Simulation summary

Formula, System, Functional, Remark, Absolute IR intensity A per cell (E-field perpendicular to the surface) [km/mol]
"zinc-blende ZnS(110), with one H2S for each top Zn, a third of them split into SH and H", "band of the wag of SH2 bonded to Zn (mixed with the rock of SH2 bonded to Zn; the lower in wavenumber of 2 such; one mode per cell) at the reacting site after the step S-H* + SiMe3(NMe2) → S-SiMe3* + HNMe2, 1.2 nm² cell", GGA-PBEsol, not checked against measurements; the product may have lower forms, 0.1